Simulation summary

H2Al2S3O, nanosheet
functional: PBEsol
remark: doubtful: the cell and its end members may not have kept one structure
energy of mixing from HAlO2 and HAlS2 as such sheets: 124.3 meV/atom